Simulation summary

HISS gives a neutral Ag vacancy in AgCu5P (P4/mmm) (28-atom cell) a density of states within about 0.4 eV of the Fermi energy of 0.229 states/eV per atom.
SOGGA gives Hf substituting for Zr (17-fold site) in Zr5Ga3O (P63/mcm) (1 in 20) a density of states within about 0.4 eV of the Fermi energy of 0.617 states/eV per atom.
PBEsol predicts that the point defect V_{Nb}^0 (site 4 of 7) in TaNb15 (No. 65) (supercell size: 32 atoms) has a density of states within about 0.4 eV of the Fermi energy of 1.339 states/eV per atom.
r2SCAN gives Co4Ag4CuRu3 (No. 8) a density of states within about 0.4 eV of the Fermi energy of 0.713 states/eV per atom, a spin polarisation of the electronic states near the Fermi level of -34.82 % and a largest on-site spin moment of 2.141 Bohr magnetons.
HISS gives Pd5AuCu2 (No. 139) a density of states within about 0.4 eV of the Fermi energy of 0.518 states/eV per atom.
LDA gives Ti2WP2 (No. 127) a density of states within about 0.4 eV of the Fermi energy of 0.577 states/eV per atom.
LDA predicts that a neutral C vacancy (site 4 of 4) in WMo3C2 (P2) (24-atom cell) has a density of states within about 0.4 eV of the Fermi energy of 0.571 states/eV per atom.
BEEF-vdW predicts that the point defect Sc_{Mg}^0 in MgLa5Sc2 (No. 107) (supercell size: 32 atoms) has a density of states within about 0.4 eV of the Fermi energy of 1.399 states/eV per atom.
r2SCAN+rVV10 gives the point defect O_{N} (site 4 of 6) in TiVW4N6 (No. 6) (substituted fraction x = 1/12) a density of states within about 0.4 eV of the Fermi energy of 0.467 states/eV per atom.
HSE06 predicts that the point defect H_{i}^0 in Hf3Cu4Si4 (No. 12) (supercell size: 33 atoms) has a density of states within about 0.4 eV of the Fermi energy of 0.301 states/eV per atom.
r2SCAN+SOC predicts that the point defect Zr_{Hf} in Hf2TiTaN (No. 123) (substituted fraction x = 1/12) has a density of states within about 0.4 eV of the Fermi energy of 0.665 states/eV per atom.
HLE17 gives the point defect Si_{Al} (next to 8 Al and 4 Rh) in Rh2Al5 (No. 194) (substituted fraction x = 1/20) a density of states within about 0.4 eV of the Fermi energy of 0.227 states/eV per atom.
HSE06 gives the point defect P_{Sb}^0 in Ba2Sc2Sb2P (No. 139) (supercell size: 35 atoms) a density of states within about 0.4 eV of the Fermi energy of 0.657 states/eV per atom.
TASK gives the point defect V_{As}^0 (6-fold site) in Te3As4 (No. 166) (supercell size: 49 atoms) (remark: doubtful) a density of states within about 0.4 eV of the Fermi energy of 0.255 states/eV per atom.
vdW-DF3-opt1 gives Ca5In2 (No. 15) a density of states within about 0.4 eV of the Fermi energy of 0.704 states/eV per atom.
optB86b-vdW gives Nb5W4Al (P4/mmm) a density of states within about 0.4 eV of the Fermi energy of 0.646 states/eV per atom.
r2SCAN gives the point defect Ga_{In} in Mn3Pd4In (No. 139) (substituted fraction x = 1/4) a density of states within about 0.4 eV of the Fermi energy of 0.341 states/eV per atom, a M_tot per cell of 0.076 Bohr magnetons and a largest on-site spin moment of 4.274 Bohr magnetons.
HSE06 gives the point defect Fe_{Ir} (site 2 of 2) in TiCrIr6 (No. 187) (substituted fraction x = 1/18) a density of states within about 0.4 eV of the Fermi energy of 0.537 states/eV per atom, a spin polarisation of the electronic states near the Fermi level of 15.04 %, a M_tot per cell of 8.847 Bohr magnetons and a largest on-site spin moment of 3.562 Bohr magnetons.
PBEsol predicts that a neutral La interstitial in La2ZrPd9 (P4/mmm) (24-atom cell) has a density of states within about 0.4 eV of the Fermi energy of 0.289 states/eV per atom.
r2SCAN gives Sc3Pt2Zn9 (C2/m) a density of states within about 0.4 eV of the Fermi energy of 0.448 states/eV per atom.
PBEsol gives Tl substituting for Al in LaGa6Al (P4/mmm) (1 in 4) a density of states within about 0.4 eV of the Fermi energy of 0.355 states/eV per atom.
HSE06 gives the point defect Au_{Sb} in gray antimony (Sb) (1.85% Au-doped) a density of states within about 0.4 eV of the Fermi energy of 0.194 states/eV per atom.
v2-sregTM predicts that the point defect V_{Zr}^0 in Mg3Zr2Ga3 (No. 47) (supercell size: 32 atoms) has a density of states within about 0.4 eV of the Fermi energy of 0.365 states/eV per atom.
r2SCAN-L gives Mg2PdNi (No. 123) a density of states within about 0.4 eV of the Fermi energy of 0.385 states/eV per atom.